First-principles data

PBEsol gives ZrWSi2 in P21/m, no. 11 a bulk modulus of 187 GPa.
PET-OMat-S (machine-learned potential) predicts that CoVAs in P4/nmm, no. 129 has an atomic volume of 13.3 Å³/atom.
r2SCAN+SOC predicts that InGeSn4Te6 in C2/m (remark: doubtful: it includes the strain energy of another functional's geometry) has a formation enthalpy of -0.22 eV/atom.
LDA gives TiRh5 in Cmmm an electronic density of states near the Fermi level (within about 0.2 eV) of 1.046 states/eV per atom.
vdW-DF-cx predicts that In2SbN in P-4m2 (remark: doubtful: it includes the strain energy of another functional's geometry) has a ΔE_mix vs. F-43m InSb and F-43m InN of 291.0 meV per atom.
HSE06 predicts that AlKSeTe in I212121, no. 24 (uniaxial strain ε = +2.4% along [010]) has an atomic volume of 33.1 Å³/atom.
LDA predicts that Ca2Li2PAs in P-6m2, no. 187 has an elastic stiffness coefficient c13 of 28.25 GPa, an elastic stiffness coefficient c33 of 77.97 GPa, an elastic stiffness coefficient c44 of 47.14 GPa, a polycrystalline Poisson's ratio ν (Hill average) of 0.179, a vL (polycrystal) of 6.242 km/s and a vt (polycrystal) of 3.904 km/s.
rSCAN predicts that ZrSrO2Se in P4mm, no. 99 has an average electron effective mass of 0.48 m0.
r2SCAN+D3(BJ) gives SnSSe in P-3m1, no. 164 (remark: without LO-TO splitting) a top zone-centre optical mode of 333 cm^-1.
PET-OMat-S (machine-learned potential) predicts that V4C in I41/amd, no. 141 has an atomic volume of 11.9 Å³/atom.
PBEsol+SOC predicts that Ni2FeTe3 in R-3c, no. 167 has an electronic density of states near the Fermi level (within about 0.4 eV) of 0.977 states/eV per atom, a maximum site-projected spin moment of 2.307 μ_B and a largest absolute orbital contribution to an atom's magnetic moment of 0.127 μ_B.
r2SCAN+D3(BJ) gives GaSeBr in P21/m (on the lattice of GaSeCl) an avg. NN distance rNN of 2.322 angstrom and an avg. 1NN shell distance (Br site) of 2.267 angstrom.
PBEsol predicts that Al4TiSc in F-43m, no. 216 has an atomic volume of 16.7 Å³/atom.
r2SCAN gives CoPtCu in Imm2 a net magnetization of 0.80 Bohr magnetons per atom.
HSE06 predicts that ScGaRb2O4 in P2/m, no. 10 (remark: doubtful) has a reciprocal of the direction-averaged inverse hole effective mass of 1.247 m0.
r2SCAN predicts that barium orthogermanate (Ba2GeO4) in Ama2, no. 40 has a static dielectric constant ε0 of 16.6.
rSCAN predicts that Ta2AuGa in Cmm2 has an atomic volume of 17.1 Å³/atom.
PBEsol gives In2CuPd in Fm-3m, no. 225 a formation enthalpy of -0.21 eV/atom.
PBEsol predicts that KSbTe2 in R3m, no. 160 has a bulk modulus of 29 GPa.
r2SCAN predicts that Si3GeC4 in P-43m has an average κL at room temperature of 222.8 W/(m·K).
BEEF-vdW predicts that tricopper silicide (Cu3Si) in Cmmm, no. 65 has an atomic volume of 12.4 Å³/atom.
HSE06+D3(BJ) gives C6Br4O6Ru2 in C2/m, no. 12 (external pressure of 0.5 GPa) a calculated Eg of 3.53 eV.
HISS predicts that Cu4ScMg in F-43m, no. 216 has a calculated Eg of 0.00 eV.
BEEF-vdW predicts that SnCdCu2SeSTe2 in Cm, no. 8 has an atomic volume of 28.0 Å³/atom.
WC predicts that nickel metasilicate (NiSiO3) in R-3, no. 148 has a net magnetization of 0.40 Bohr magnetons per atom.
HISS predicts that FeMn5 in P-62m, no. 189 (strained +3.38% in shear between [11-20] and [1-100]) has a calculated Eg of 0.00 eV.
PBEsol gives AgRb3Te in P63/m, no. 176 an atomic volume of 42.5 Å³/atom.
r2SCAN gives ZnHgSSe in P3m1, no. 156 (biaxial ε∥ = +3%, (0001) plane) a calculated minimum direct band gap of 0.338 eV.
r2SCAN+SOC predicts that AgBSe2 in C2/m, no. 12 has an electronic density of states near the Fermi level (within about 0.4 eV) of 0.290 states/eV per atom.
RS-DDH predicts that TiSi3C4 in R3m, no. 160 (external pressure of 8 GPa) has a calculated Eg of 1.83 eV.
PBEsol predicts that calcia (CaO) (uniaxial strain ε = -3% along [110]) has an energy difference ΔE with respect to the unstrained lattice of 7.770 meV per atom and a tension-positive uniaxial stress of -6.143 GPa.
TASK gives TlNaSeS2 in Cc, no. 9 a reciprocal of the direction-averaged inverse hole effective mass of 1.415 m0.